Relaxed structures from a DFT study of Be on Ga's site in GaP (F-43m)

They can include metastable forms and reference structures, such as a clean host or a free molecule. Learned potentials proposed many of the starting structures, and made any amorphous part.

A periodic cell (BeGa127P128, charge -1), relaxed in HSE06:
256
Lattice="-10.9302 10.9302 10.9302 10.9302 -10.9302 10.9302 10.9302 10.9302 -10.9302" pbc="T T T"
Ga 10.954 8.242 -8.242
Ga 8.243 10.954 -8.243
P 6.833 6.833 -6.834
P 12.29 6.848 -6.848
P 9.566 9.566 -6.843
P 6.848 12.29 -6.848
Ga 5.467 5.467 -5.468
Ga 10.934 5.477 -5.477
Ga 8.205 8.205 -5.476
Ga 5.477 10.934 -5.477
P 6.829 4.098 -4.098
P 12.296 4.104 -4.104
P 4.098 6.829 -4.098
P 9.564 6.833 -4.102
P 6.833 9.563 -4.102
P 4.104 12.296 -4.104
Ga 5.456 2.732 -2.732
Ga 10.931 2.735 -2.735
Ga 16.406 2.724 -2.725
Ga 2.732 5.456 -2.732
Ga 8.197 5.466 -2.736
Ga 13.666 5.464 -2.733
Ga 5.466 8.197 -2.736
Ga 10.932 8.199 -2.736
Ga 2.735 10.932 -2.736
Ga 8.198 10.932 -2.736
Ga 5.464 13.666 -2.733
Ga 2.724 16.407 -2.724
P 6.827 1.366 -1.366
P 12.297 1.367 -1.367
P 17.774 1.363 -1.364
P 4.082 4.082 -1.36
P 9.563 4.099 -1.367
P 15.032 4.097 -1.367
P 1.366 6.827 -1.366
P 6.826 6.826 -1.366
P 12.297 6.831 -1.367
P 4.099 9.563 -1.367
P 9.563 9.563 -1.367
P 1.367 12.297 -1.367
P 6.831 12.297 -1.367
P 4.096 15.032 -1.367
P 1.363 17.774 -1.364
P 1.277 1.277 -1.277
Be 0 0 -0.001
Ga 5.451 0 0
Ga 10.93 0 0
Ga 16.409 0 0
Ga 2.689 2.688 -0.024
Ga 8.194 2.731 -0.001
Ga 13.666 2.731 0.002
Ga 0 5.451 0
Ga 5.453 5.453 -0.004
Ga 10.93 5.465 0
Ga 2.731 8.194 -0.001
Ga 8.195 8.195 -0.001
Ga 0 10.93 0
Ga 5.465 10.93 0
Ga 2.731 13.666 0.001
Ga 0 16.409 0
P 1.276 -1.277 1.276
P -1.276 1.276 1.276
P 6.827 -1.366 1.366
P 12.297 -1.367 1.367
P 17.774 -1.364 1.364
P 4.087 1.364 1.364
P 9.563 1.367 1.367
P 15.033 1.365 1.366
P 1.364 4.086 1.364
P 6.828 4.097 1.367
P 12.297 4.099 1.367
P -1.366 6.827 1.366
P 4.097 6.828 1.367
P 9.563 6.831 1.367
P 1.367 9.563 1.367
P 6.831 9.563 1.367
P -1.368 12.297 1.368
P 4.099 12.297 1.367
P 1.365 15.033 1.366
P -1.364 17.774 1.364
Ga 5.456 -2.732 2.732
Ga 10.931 -2.736 2.736
Ga 16.406 -2.725 2.724
Ga 2.688 -0.024 2.688
Ga 8.194 -0.001 2.732
Ga 13.666 0.001 2.732
Ga -0.024 2.687 2.688
Ga 5.454 2.725 2.725
Ga 10.929 2.735 2.736
Ga 16.405 2.731 2.732
Ga -2.732 5.455 2.732
Ga 2.724 5.454 2.725
Ga 8.195 5.464 2.733
Ga 13.663 5.466 2.736
Ga -0.002 8.194 2.732
Ga 5.464 8.195 2.733
Ga 10.928 8.199 2.736
Ga -2.736 10.931 2.736
Ga 2.735 10.929 2.736
Ga 8.198 10.929 2.736
Ga 0.001 13.666 2.732
Ga 5.466 13.663 2.736
Ga -2.725 16.406 2.725
Ga 2.732 16.405 2.732
P 6.829 -4.098 4.098
P 12.296 -4.104 4.104
P 4.082 -1.36 4.082
P 9.563 -1.367 4.099
P 15.032 -1.367 4.097
P 1.364 1.364 4.087
P 6.828 1.367 4.097
P 12.297 1.367 4.099
P -1.36 4.082 4.082
P 4.097 4.097 4.097
P 9.564 4.104 4.104
P 15.032 4.098 4.098
P -4.098 6.828 4.098
P 1.366 6.828 4.097
P 6.832 6.832 4.102
P 12.296 6.833 4.102
P -1.367 9.563 4.099
P 4.103 9.564 4.104
P 9.564 9.564 4.103
P -4.104 12.296 4.104
P 1.366 12.297 4.099
P 6.833 12.297 4.102
P -1.367 15.032 4.097
P 4.098 15.032 4.098
Ga 5.467 -5.468 5.468
Ga 10.933 -5.477 5.477
Ga 2.732 -2.732 5.456
Ga 8.197 -2.736 5.466
Ga 13.666 -2.733 5.464
Ga 0 0 5.452
Ga 5.453 -0.004 5.454
Ga 10.93 0 5.465
Ga -2.732 2.732 5.456
Ga 2.725 2.725 5.454
Ga 8.194 2.733 5.464
Ga 13.663 2.736 5.466
Ga -5.468 5.467 5.468
Ga -0.004 5.453 5.453
Ga 5.462 5.463 5.463
Ga 10.926 5.477 5.477
Ga -2.736 8.197 5.466
Ga 2.732 8.195 5.464
Ga 8.198 8.198 5.474
Ga -5.477 10.933 5.477
Ga -0.001 10.93 5.465
Ga 5.477 10.926 5.477
Ga -2.733 13.666 5.464
Ga 2.735 13.663 5.466
P 6.833 -6.834 6.833
P 12.29 -6.848 6.848
P 4.098 -4.098 6.829
P 9.563 -4.102 6.834
P 1.366 -1.366 6.827
P 6.826 -1.366 6.827
P 12.297 -1.367 6.831
P -1.366 1.365 6.827
P 4.097 1.366 6.828
P 9.563 1.367 6.832
P -4.098 4.098 6.829
P 1.366 4.097 6.828
P 6.832 4.101 6.832
P 12.296 4.102 6.834
P -6.834 6.833 6.834
P -1.367 6.826 6.826
P 4.101 6.832 6.832
P 9.569 6.848 6.848
P -4.103 9.564 6.834
P 1.366 9.563 6.831
P 6.848 9.57 6.848
P -6.849 12.29 6.848
P -1.367 12.297 6.831
P 4.102 12.297 6.833
Ga 10.954 -8.242 8.242
Ga 8.206 -5.477 8.206
Ga 5.466 -2.736 8.198
Ga 10.931 -2.736 8.199
Ga 2.731 -0.002 8.195
Ga 8.195 -0.001 8.195
Ga -0.002 2.732 8.194
Ga 5.464 2.733 8.195
Ga 10.929 2.736 8.199
Ga -2.736 5.466 8.197
Ga 2.733 5.464 8.195
Ga 8.198 5.474 8.198
Ga -5.477 8.205 8.206
Ga -0.002 8.195 8.195
Ga 5.474 8.198 8.198
Ga 10.906 8.242 8.242
Ga -2.737 10.931 8.199
Ga 2.736 10.929 8.199
Ga 8.242 10.906 8.242
Ga -8.243 10.954 8.242
P 9.566 -6.844 9.566
P 6.833 -4.103 9.564
P 4.099 -1.367 9.564
P 9.563 -1.367 9.563
P 1.367 1.367 9.563
P 6.831 1.367 9.563
P -1.368 4.099 9.563
P 4.103 4.103 9.564
P 9.564 4.103 9.565
P -4.103 6.834 9.564
P 1.366 6.831 9.563
P 6.848 6.848 9.57
P -6.844 9.566 9.566
P -1.367 9.563 9.563
P 4.102 9.564 9.564
P 9.653 9.653 9.654
Ga 5.477 -5.477 10.934
Ga 2.735 -2.736 10.932
Ga 8.199 -2.737 10.932
Ga 0 0 10.93
Ga 5.465 0 10.931
Ga -2.736 2.736 10.931
Ga 2.735 2.735 10.929
Ga 8.198 2.736 10.929
Ga -5.478 5.477 10.934
Ga -0.001 5.465 10.93
Ga 5.477 5.476 10.927
Ga -2.737 8.199 10.932
Ga 2.736 8.199 10.929
Ga 8.242 8.242 10.906
Ga 8.242 -8.243 10.954
Ga -8.242 8.242 10.954
P 6.848 -6.849 12.29
P 4.104 -4.104 12.296
P 1.367 -1.367 12.297
P 6.831 -1.367 12.297
P -1.368 1.367 12.297
P 4.099 1.367 12.297
P -4.104 4.104 12.296
P 1.366 4.099 12.297
P 6.833 4.102 12.297
P -6.849 6.848 12.291
P -1.367 6.831 12.297
P 4.102 6.833 12.297
Ga 5.464 -2.733 13.666
Ga 2.731 0.001 13.666
Ga 0.001 2.731 13.666
Ga 5.466 2.735 13.663
Ga -2.733 5.464 13.666
Ga 2.735 5.466 13.663
P 4.096 -1.367 15.033
P 1.365 1.365 15.033
P -1.367 4.097 15.032
P 4.097 4.098 15.032
Ga 2.724 -2.725 16.407
Ga 0 -0.001 16.409
Ga -2.725 2.725 16.406
Ga 2.732 2.732 16.405
P 1.364 -1.364 17.774
P -1.364 1.364 17.774

A periodic cell (BeGa127P128, charge -1), relaxed in DD-r2SCAN (10.7% exact exchange):
256
Lattice="-10.8878 10.8878 10.8878 10.8878 -10.8878 10.8878 10.8878 10.8878 -10.8878" pbc="T T T"
Ga 10.911 8.208 -8.208
Ga 8.208 10.912 -8.208
P 6.806 6.807 -6.806
P 12.242 6.82 -6.82
P 9.529 9.529 -6.816
P 6.82 12.243 -6.82
Ga 10.891 5.455 -5.455
Ga 8.173 8.173 -5.454
Ga 5.454 10.891 -5.455
Ga 5.446 5.446 -5.446
P 6.802 4.082 -4.082
P 12.248 4.088 -4.087
P 4.082 6.802 -4.082
P 9.526 6.807 -4.086
P 6.806 9.526 -4.086
P 4.087 12.248 -4.087
Ga 5.434 2.721 -2.721
Ga 10.888 2.725 -2.724
Ga 16.342 2.714 -2.714
Ga 2.721 5.435 -2.721
Ga 8.165 5.445 -2.725
Ga 13.612 5.443 -2.722
Ga 5.444 8.165 -2.725
Ga 10.889 8.167 -2.725
Ga 2.724 10.889 -2.724
Ga 8.166 10.889 -2.725
Ga 5.442 13.613 -2.722
Ga 2.714 16.342 -2.714
P 6.8 1.36 -1.36
P 12.249 1.362 -1.362
P 17.704 1.359 -1.359
P 4.067 4.068 -1.355
P 9.526 4.083 -1.361
P 14.973 4.081 -1.361
P 1.36 6.801 -1.36
P 6.8 6.8 -1.36
P 12.249 6.805 -1.361
P 4.083 9.526 -1.361
P 9.525 9.526 -1.361
P 1.361 12.249 -1.361
P 6.804 12.25 -1.361
P 4.08 14.974 -1.361
P 1.358 17.704 -1.359
P 1.276 1.277 -1.277
Be 0 0 0
Ga 5.43 0 0
Ga 10.887 0 0
Ga 16.344 0 0
Ga 2.679 2.68 -0.024
Ga 8.162 2.721 -0.001
Ga 13.613 2.721 0.002
Ga -0.001 5.431 0
Ga 5.433 5.433 -0.003
Ga 10.887 5.444 0
Ga 2.721 8.162 -0.001
Ga 8.163 8.163 -0.001
Ga -0.001 10.888 0
Ga 5.443 10.888 0
Ga 2.72 13.613 0.002
Ga -0.001 16.345 0
P 1.276 -1.277 1.277
P -1.277 1.276 1.277
P 6.8 -1.36 1.361
P 12.249 -1.362 1.362
P 17.704 -1.359 1.359
P 4.071 1.359 1.359
P 9.526 1.362 1.362
P 14.974 1.36 1.361
P 1.358 4.071 1.359
P 6.801 4.081 1.362
P 12.249 4.083 1.362
P -1.361 6.801 1.361
P 4.081 6.802 1.362
P 9.526 6.805 1.362
P 1.361 9.526 1.362
P 6.804 9.526 1.362
P -1.363 12.249 1.362
P 4.083 12.249 1.362
P 1.36 14.975 1.361
P -1.36 17.704 1.359
Ga 5.434 -2.721 2.722
Ga 10.888 -2.725 2.725
Ga 16.342 -2.714 2.715
Ga 2.679 -0.024 2.68
Ga 8.162 -0.001 2.721
Ga 13.613 0.001 2.721
Ga -0.024 2.68 2.68
Ga 5.433 2.714 2.715
Ga 10.886 2.725 2.725
Ga 16.34 2.721 2.722
Ga -2.722 5.435 2.722
Ga 2.714 5.433 2.715
Ga 8.162 5.443 2.723
Ga 13.61 5.445 2.725
Ga -0.002 8.162 2.721
Ga 5.442 8.163 2.723
Ga 10.886 8.167 2.726
Ga -2.725 10.889 2.725
Ga 2.724 10.887 2.725
Ga 8.166 10.886 2.726
Ga 0.001 13.613 2.721
Ga 5.444 13.61 2.725
Ga -2.715 16.342 2.715
Ga 2.721 16.341 2.722
P 6.802 -4.082 4.082
P 12.248 -4.088 4.088
P 4.067 -1.355 4.068
P 9.526 -1.362 4.084
P 14.973 -1.361 4.081
P 1.358 1.359 4.071
P 6.801 1.361 4.081
P 12.249 1.362 4.084
P -1.356 4.068 4.068
P 4.081 4.081 4.081
P 9.527 4.088 4.088
P 14.973 4.082 4.082
P -4.083 6.802 4.082
P 1.361 6.802 4.081
P 6.805 6.806 4.086
P 12.249 6.807 4.086
P -1.362 9.526 4.084
P 4.087 9.527 4.088
P 9.527 9.527 4.087
P -4.088 12.248 4.088
P 1.361 12.249 4.084
P 6.806 12.249 4.086
P -1.362 14.974 4.081
P 4.081 14.973 4.082
Ga 5.446 -5.446 5.447
Ga 2.721 -2.721 5.435
Ga 8.165 -2.725 5.445
Ga 13.612 -2.723 5.443
Ga -0.001 0 5.431
Ga 5.432 -0.003 5.433
Ga 10.887 0 5.444
Ga -2.722 2.721 5.435
Ga 2.714 2.714 5.433
Ga 8.162 2.722 5.443
Ga 13.61 2.725 5.445
Ga -5.447 5.446 5.447
Ga -0.004 5.433 5.433
Ga 5.441 5.442 5.442
Ga -2.726 8.165 5.445
Ga 2.722 8.163 5.443
Ga -0.001 10.888 5.444
Ga -2.723 13.613 5.443
Ga 2.724 13.61 5.445
Ga 10.891 -5.455 5.455
Ga 10.884 5.455 5.455
Ga 8.166 8.166 5.453
Ga -5.455 10.891 5.455
Ga 5.454 10.884 5.455
P 6.806 -6.807 6.807
P 12.243 -6.82 6.82
P 4.081 -4.082 6.803
P 9.526 -4.086 6.807
P 1.36 -1.36 6.801
P 6.8 -1.361 6.801
P 12.249 -1.362 6.805
P -1.361 1.36 6.801
P 4.081 1.361 6.802
P 9.526 1.362 6.805
P -4.083 4.082 6.803
P 1.361 4.081 6.802
P 6.805 4.085 6.806
P 12.249 4.086 6.807
P -6.807 6.807 6.807
P -1.361 6.8 6.801
P 4.085 6.806 6.806
P 9.532 6.82 6.821
P -4.087 9.526 6.807
P 1.361 9.526 6.805
P 6.82 9.533 6.82
P -6.821 12.243 6.821
P -1.362 12.249 6.805
P 4.085 12.249 6.807
Ga 10.911 -8.208 8.208
Ga 8.173 -5.455 8.174
Ga 5.444 -2.725 8.166
Ga 10.889 -2.726 8.167
Ga 2.72 -0.001 8.163
Ga 8.163 -0.001 8.164
Ga -0.002 2.721 8.163
Ga 5.442 2.722 8.163
Ga 10.886 2.725 8.167
Ga -2.726 5.445 8.166
Ga 2.722 5.443 8.163
Ga 8.166 5.453 8.167
Ga -5.455 8.173 8.174
Ga -0.002 8.163 8.164
Ga 5.452 8.166 8.167
Ga 10.863 8.208 8.208
Ga -8.209 10.912 8.208
Ga -2.726 10.889 8.167
Ga 2.725 10.886 8.167
Ga 8.207 10.864 8.208
P 9.529 -6.817 9.529
P 6.806 -4.086 9.527
P 4.083 -1.362 9.527
P 9.525 -1.362 9.526
P 1.361 1.362 9.526
P 6.804 1.362 9.527
P -1.362 4.083 9.526
P 4.087 4.088 9.528
P 9.527 4.087 9.528
P -4.087 6.807 9.527
P 1.361 6.805 9.527
P 6.819 6.82 9.533
P -6.817 9.529 9.529
P -1.362 9.526 9.526
P 4.086 9.527 9.528
P 9.611 9.611 9.611
Ga 8.208 -8.208 10.912
Ga 5.454 -5.455 10.892
Ga 2.724 -2.725 10.889
Ga 8.166 -2.726 10.89
Ga -0.001 0 10.888
Ga 5.443 0 10.888
Ga -2.725 2.725 10.889
Ga 2.724 2.725 10.887
Ga 8.166 2.725 10.887
Ga -0.001 5.444 10.888
Ga -5.456 5.455 10.892
Ga 5.454 5.455 10.885
Ga -8.209 8.208 10.912
Ga -2.726 8.167 10.89
Ga 2.725 8.167 10.887
Ga 8.207 8.208 10.864
P 6.82 -6.82 12.243
P 4.087 -4.088 12.249
P 1.361 -1.362 12.25
P 6.804 -1.362 12.25
P -1.362 1.362 12.25
P 4.083 1.362 12.25
P -4.088 4.088 12.249
P 1.361 4.083 12.25
P 6.806 4.086 12.25
P -6.821 6.82 12.243
P -1.362 6.805 12.25
P 4.085 6.807 12.25
Ga 5.442 -2.723 13.613
Ga 2.72 0.001 13.614
Ga 0.001 2.721 13.614
Ga 5.444 2.725 13.611
Ga -2.723 5.443 13.613
Ga 2.724 5.445 13.611
P 4.08 -1.361 14.974
P 1.36 1.36 14.975
P -1.362 4.081 14.974
P 4.081 4.082 14.974
Ga 2.714 -2.714 16.343
Ga -0.001 0 16.345
Ga -2.715 2.714 16.343
Ga 2.721 2.721 16.341
P 1.358 -1.359 17.705
P -1.359 1.359 17.705

A periodic cell (BeGa127P128, charge -1), relaxed in r2SCAN:
256
Lattice="-10.9039 10.9039 10.9039 10.9039 -10.9039 10.9039 10.9039 10.9039 -10.9039" pbc="T T T"
Ga 10.927 8.22 -8.22
Ga 8.22 10.928 -8.22
P 6.816 6.817 -6.817
P 12.26 6.831 -6.83
P 9.543 9.543 -6.827
P 6.83 12.261 -6.83
Ga 5.454 5.454 -5.454
Ga 10.907 5.463 -5.463
Ga 8.185 8.186 -5.462
Ga 5.462 10.907 -5.463
P 6.812 4.088 -4.088
P 12.266 4.094 -4.093
P 4.088 6.812 -4.088
P 9.54 6.817 -4.092
P 6.816 9.54 -4.092
P 4.093 12.267 -4.093
Ga 5.442 2.725 -2.725
Ga 10.905 2.729 -2.728
Ga 16.366 2.718 -2.718
Ga 2.725 5.443 -2.725
Ga 8.177 5.453 -2.729
Ga 13.632 5.451 -2.726
Ga 5.452 8.177 -2.729
Ga 10.905 8.179 -2.729
Ga 2.728 10.905 -2.728
Ga 8.178 10.905 -2.729
Ga 5.45 13.633 -2.726
Ga 2.718 16.367 -2.718
P 6.81 1.362 -1.362
P 12.267 1.364 -1.364
P 17.73 1.361 -1.36
P 4.073 4.073 -1.357
P 9.54 4.089 -1.363
P 14.995 4.087 -1.363
P 1.362 6.811 -1.362
P 6.81 6.81 -1.362
P 12.267 6.815 -1.363
P 4.089 9.54 -1.363
P 9.539 9.54 -1.363
P 1.363 12.268 -1.364
P 6.814 12.268 -1.363
P 4.086 14.996 -1.363
P 1.36 17.731 -1.36
P 1.277 1.277 -1.277
Be 0 0 0
Ga 5.438 0 0
Ga 10.903 0 0
Ga 16.368 0 0
Ga 2.683 2.684 -0.024
Ga 8.174 2.725 -0.001
Ga 13.633 2.725 0.002
Ga -0.001 5.439 0
Ga 5.44 5.441 -0.003
Ga 10.903 5.452 0
Ga 2.724 8.174 -0.001
Ga 8.175 8.175 -0.001
Ga -0.001 10.904 0
Ga 5.451 10.904 0
Ga 2.724 13.633 0.002
Ga -0.001 16.369 0
P 1.277 -1.277 1.278
P -1.278 1.277 1.278
P 6.81 -1.362 1.363
P 12.267 -1.364 1.364
P 17.73 -1.361 1.361
P 4.076 1.361 1.361
P 9.54 1.364 1.364
P 14.996 1.362 1.363
P 1.36 4.077 1.361
P 6.811 4.087 1.364
P 12.267 4.089 1.364
P -1.363 6.811 1.363
P 4.086 6.812 1.364
P 9.54 6.815 1.364
P 1.363 9.54 1.364
P 6.814 9.54 1.364
P -1.365 12.267 1.364
P 4.089 12.267 1.364
P 1.362 14.997 1.363
P -1.361 17.731 1.361
Ga 5.442 -2.725 2.726
Ga 10.904 -2.729 2.729
Ga 16.366 -2.718 2.719
Ga 2.683 -0.024 2.684
Ga 8.174 -0.001 2.725
Ga 13.633 0.001 2.725
Ga -0.025 2.683 2.684
Ga 5.441 2.718 2.719
Ga 10.902 2.729 2.729
Ga 16.364 2.725 2.726
Ga -2.726 5.443 2.726
Ga 2.718 5.441 2.719
Ga 8.174 5.451 2.727
Ga 13.63 5.453 2.729
Ga -0.002 8.174 2.725
Ga 5.45 8.175 2.727
Ga 10.902 8.179 2.73
Ga -2.729 10.905 2.729
Ga 2.728 10.903 2.729
Ga 8.178 10.902 2.73
Ga 0.001 13.633 2.725
Ga 5.452 13.63 2.729
Ga -2.719 16.366 2.719
Ga 2.725 16.365 2.726
P 6.812 -4.088 4.088
P 12.266 -4.094 4.094
P 4.073 -1.357 4.074
P 9.54 -1.364 4.09
P 14.995 -1.363 4.087
P 1.36 1.361 4.077
P 6.811 1.363 4.087
P 12.267 1.364 4.09
P -1.358 4.073 4.074
P 4.087 4.087 4.087
P 9.541 4.094 4.094
P 14.995 4.088 4.088
P -4.089 6.812 4.088
P 1.363 6.812 4.087
P 6.815 6.816 4.092
P 12.267 6.817 4.092
P -1.364 9.54 4.09
P 4.093 9.541 4.094
P 9.541 9.541 4.093
P -4.094 12.266 4.094
P 1.363 12.267 4.09
P 6.816 12.267 4.092
P -1.364 14.996 4.087
P 4.087 14.995 4.088
Ga 2.725 -2.725 5.443
Ga -0.001 0 5.439
Ga 5.44 -0.003 5.441
Ga -2.726 2.725 5.443
Ga 2.718 2.718 5.441
Ga -0.004 5.441 5.441
Ga 5.449 5.45 5.45
Ga 5.454 -5.454 5.455
Ga 10.907 -5.463 5.463
Ga 8.177 -2.729 5.453
Ga 13.632 -2.726 5.451
Ga 10.903 0 5.452
Ga 8.174 2.726 5.451
Ga 13.63 2.729 5.453
Ga -5.455 5.454 5.455
Ga 10.9 5.463 5.463
Ga -2.73 8.177 5.453
Ga 2.726 8.175 5.451
Ga 8.178 8.178 5.461
Ga -5.464 10.907 5.463
Ga -0.001 10.904 5.452
Ga 5.462 10.9 5.463
Ga -2.727 13.633 5.451
Ga 2.728 13.63 5.453
P 6.816 -6.817 6.817
P 12.26 -6.831 6.831
P 4.087 -4.088 6.813
P 9.54 -4.092 6.817
P 1.362 -1.362 6.811
P 6.81 -1.363 6.811
P 12.267 -1.364 6.815
P -1.363 1.362 6.811
P 4.086 1.363 6.812
P 9.54 1.364 6.815
P -4.089 4.088 6.813
P 1.363 4.087 6.812
P 6.815 4.091 6.816
P 12.267 4.092 6.817
P -6.817 6.817 6.817
P -1.363 6.81 6.811
P 4.091 6.816 6.816
P 9.546 6.831 6.831
P -4.093 9.54 6.817
P 1.363 9.54 6.815
P 6.83 9.547 6.831
P -6.831 12.261 6.831
P -1.364 12.267 6.815
P 4.091 12.267 6.817
Ga 10.927 -8.22 8.221
Ga 8.185 -5.463 8.186
Ga 5.452 -2.729 8.178
Ga 10.905 -2.73 8.179
Ga 2.724 -0.001 8.175
Ga 8.175 -0.001 8.176
Ga -0.002 2.725 8.175
Ga 5.45 2.726 8.175
Ga 10.902 2.729 8.179
Ga -2.73 5.453 8.178
Ga 2.726 5.451 8.175
Ga 8.178 5.461 8.179
Ga -5.463 8.186 8.186
Ga -0.002 8.175 8.176
Ga 5.46 8.178 8.179
Ga 10.879 8.22 8.221
Ga -8.221 10.928 8.221
Ga -2.73 10.905 8.179
Ga 2.729 10.902 8.179
Ga 8.22 10.88 8.221
P 9.543 -6.827 9.543
P 6.816 -4.092 9.541
P 4.089 -1.364 9.541
P 9.539 -1.364 9.54
P 1.363 1.364 9.54
P 6.814 1.364 9.541
P -1.364 4.089 9.541
P 4.093 4.094 9.541
P 9.541 4.093 9.542
P -4.093 6.817 9.541
P 1.363 6.815 9.541
P 6.83 6.83 9.547
P -6.828 9.543 9.543
P -1.364 9.54 9.54
P 4.092 9.541 9.542
P 9.626 9.626 9.627
Ga 8.22 -8.221 10.928
Ga 5.462 -5.463 10.908
Ga 2.728 -2.729 10.905
Ga 8.178 -2.73 10.906
Ga -0.001 0 10.904
Ga 5.451 0 10.904
Ga -2.729 2.729 10.905
Ga 2.728 2.729 10.903
Ga 8.178 2.729 10.903
Ga -5.464 5.463 10.908
Ga -0.001 5.452 10.904
Ga 5.462 5.463 10.901
Ga -8.221 8.22 10.928
Ga -2.73 8.179 10.906
Ga 2.729 8.179 10.903
Ga 8.22 8.22 10.88
P 6.83 -6.831 12.261
P 4.093 -4.094 12.267
P 1.363 -1.364 12.268
P 6.814 -1.364 12.268
P -1.364 1.364 12.268
P 4.089 1.364 12.268
P -4.094 4.094 12.267
P 1.363 4.089 12.268
P 6.816 4.092 12.268
P -6.831 6.831 12.261
P -1.364 6.815 12.268
P 4.091 6.817 12.268
Ga 5.45 -2.727 13.633
Ga 2.724 0.001 13.634
Ga 0.001 2.725 13.634
Ga 5.452 2.729 13.631
Ga -2.727 5.451 13.633
Ga 2.728 5.453 13.631
P 4.086 -1.363 14.996
P 1.362 1.362 14.997
P -1.364 4.087 14.996
P 4.087 4.088 14.996
Ga 2.718 -2.718 16.367
Ga -0.001 0 16.369
Ga -2.719 2.718 16.367
Ga 2.725 2.725 16.365
P 1.36 -1.361 17.731
P -1.361 1.361 17.731
